Calculated properties

HSE06 hybrid DFT run on ZnTe (zinc telluride) (space group P4_2/mnm, no. 136) finished: calculated VBM–CBM gap = 2.34 eV; vs experiment: ZnTe (F-43m): band gap = 2.2 eV (approximate)
r2SCAN meta-GGA run on PbSiS4 (space group I-4, no. 82) (remark: without LO-TO splitting) finished: highest Γ-point phonon frequency = 531 cm-1
r2SCAN meta-GGA run on Au-Cu-Zn compound AuCu3Zn4 (space group P4/mmm, no. 123) finished: ΔE_f = -0.13 eV per atom
DFT (PBEsol) run on Ti3HfAl2C2 (titanium hafnium aluminum carbide) (space group P3m1, no. 156) finished: V/N = 14.3 Å³/atom
DFT (PBEsol) run on Ag-In compound AgIn (space group I4_1/amd, no. 141) finished: ab-plane electron-phonon resistivity at 300 K = 9.763 μΩ·cm, phonon-limited resistivity along the c axis at 300 K = 10.65 μΩ·cm, λ_e-ph = 0.601, electronic mean free path at T = 300 K = 8.913 nm
HSE06 hybrid DFT run on Ca2MgAl2Se6 (calcium magnesium aluminum selenide) (space group P1, no. 1) (remark: doubtful: the cell and its end members may not have kept one structure) finished: mixing energy relative to Mg3Al2Se6 and Ca3Al2Se6 in the R3 structure = 19.66 meV atom⁻¹
DFT (PBEsol) run on KIBr2 (space group R-3m) finished: lowest zone-center optical phonon frequency (negative if imaginary) = 52.74 cm-1, average ε_∞ = 3.041, static refractive index n(0) averaged over directions = 1.744, birefringence n_∥ − n_⊥ relative to the optic axis = 0.682
evGW0@r²SCAN run on wurtzite GaN (space group P63mc), +2.4% uniaxial strain along [11-20], other dimensions held (remark: doubtful: the result may have an error that comes from the set-up or the analysis) finished: calculated VBM–CBM gap = 3.12 eV; vs experiment: unstrained GaN (2H, P63mc): band gap = 3.44 eV (direct)